Calculated properties

DFT-r2SCAN run on BeCd3Se4 in P-43m finished: longitudinal sound speed in the polycrystalline material = 3.987 km/s, polycrystalline shear wave velocity = 1.968 km/s, ΘD (elastic) = 223.5 K